Computed values

crystal; space group; case; functional; remark; result
the gas-phase reaction Si(CH3)3(NHSi(CH3)3) + Si(OH)2(OSiH3)2 → Si(CH3)3(OSi(OH)(OSiH3)2) + Si(CH3)3(NH2); -; "second reactant: a molecular model of a geminal silanol; surface modeled: silica"; PW6B95-D3(BJ)//ωB97X-D3(BJ); not checked against measurements; enthalpy of reaction at 298 K -60.2 kJ/mol
Co; Fm-3m; suspended (110)-oriented film, 0.73 nm in thickness,, 6 monolayers, 300 K, transport along [001]; r2SCAN on rescaled PBEsol geometries; not checked against measurements; "ballistic electrical conductance per unit width with a rigid -0.2 eV shift of the Fermi level 10.3 G₀/nm; ballistic electrical conductance per unit width with a rigid -0.1 eV shift of the Fermi level 10.2 G₀/nm; ballistic electrical conductance per unit width with a rigid +0.1 eV shift of the Fermi level 12.0 G₀/nm; ballistic electrical conductance per unit width with a rigid +0.2 eV shift of the Fermi level 12.4 G₀/nm"
RhH(PF3)3 adsorbed on Rh(111) precovered with 5.1 P per nm²; -; 1.57 nm² cell; rev-vdW-DF2; -; "net Bader charge of the adsorbate -0.01 e; adsorbate-induced work function change -0.11 eV; harmonic ν_max of the adsorbate 987 cm^-1"
the aqueous cleavage of the Si-N bond of Si(OH)2-NH in the ring Si(OH)2NH(SiH2NH) (a cluster model of silicon nitride) by H3PO4; -; 3 further explicit waters, etchant at 1 mol/L, an alternative to the lowest path found, associative path; LC-ωPBE-D3(BJ)/SMD//B3LYP-D4; "this method missed its lab check; rough, as a constrained structure stands in for a saddle; ωB97M-V's Si-N barriers are far below those from measured etch rates"; effective activation Gibbs energy at 25 °C (maximum rise above the lowest preceding minimum, reactants included) 12.4 kJ/mol
GaP; F-43m; Ge substituting for Ga at the (111) coherent twin boundary, rotational twin, q = +1, referenced to the corresponding bulk site on the polar fault's low-energy side; PBEsol on rescaled r2SCAN geometries (VASP); "not checked against measurements; uncertain by about 0.005 eV from the potential step across the fault"; "site energy at 1.2 Å from the fault center toward the anion face (hexagonal stacking) 0.000 eV; site energy ΔE in a cubic stacking environment, 2.0 Å from the centre of the planar defect towards the cation-terminated face -0.005 eV"
Ir; Fm-3m; -; PBEsol + non-self-consistent spin-orbit coupling on rescaled r2SCAN geometries; not checked against measurements; bulk ballistic conductance per unit area along [001] at 300 K 1.95 ×10¹⁵ S/m²
monoclinic HfO2; P21/c; interstitial H next to interstitial O, charge -1, atom: Hf with 8 O at 2.05 to 2.30 Å, 2.2 Å from the defect; PBEsol ΔSCF on r2SCAN geometries; "such values missed their lab check, which had only other elements; the frozen core may make Hf's shifts 10 to 20% too large"; Hf 4f XPS chemical shift relative to the defect-free host -0.32 eV
unsupported (11-20) slab of corundum-type α-Al2O3 (space group R-3c) containing 6 cation layers; -; 2 oxygen per 36 Å² of each face exchanged for 2 fluorine apiece, indices for lattice parameters 4.8, 4.8 and 13.0 Å; one-shot HSE06 on r2SCAN+rVV10 orbitals and geometries; "this method missed its lab check; the k-mesh can miss a band edge"; depth of the bulk valence band maximum below the average of the two surface vacuum levels 10.45 eV
single Fe atom on free-standing ML 1T-PtS2 with a top-bottom S vacancy pair at the shortest possible separation; -; -; r2SCAN+rVV10; "this method missed its lab check; the empty opening is metastable; a lower state that displaces an atom of the sheet isn't counted"; "binding energy at the most stable site, relative to the free atom (positive = bound) 4.59 eV; ΔE at the most stable site vs. bulk Fe 0.30 eV; most favourable site energy, adatom on the perfect sheet taken as zero -2.19 eV"
pair of neutral Mn and Xe atoms in vacuum; -; lowest of the calculated electronic states; scalar-relativistic r2SCAN; -; "highest occupied one-electron energy level at an internuclear separation of 1.3 Å -4.34 eV; highest occupied one-electron energy level at an internuclear separation of 1.4 Å -3.54 eV; highest occupied one-electron energy level at an internuclear separation of 1.5 Å -3.03 eV; highest occupied one-electron energy level at an internuclear separation of 1.6 Å -2.69 eV; highest occupied one-electron energy level at an internuclear separation of 1.8 Å -3.24 eV; highest occupied one-electron energy level at an internuclear separation of 2 Å -3.54 eV"
rock salt-type GaN:Sc (16.7% of cations); -; fully relaxed Ga40Sc8N48 supercell, one special quasi-random structure; LDA; the same calculation in r2SCAN+rVV10 missed its lab check; relative energy with respect to the wurtzite phase 585.2 meV per formula unit
lutetium-doped wurtzite GaN (8.33% of cation sites); -; (0001) epitaxial film, +3% biaxial strain, alloy modeled by one Ga44Lu4N48 SQS; r2SCAN+rVV10; -; "mean BEC of Ga perpendicular to c 2.70 e; mean BEC of Ga along c 2.80 e; mean BEC of Lu perpendicular to c 2.77 e; mean BEC of Lu along c 3.38 e; mean BEC of N perpendicular to c -2.71 e; mean BEC of N along c -2.85 e"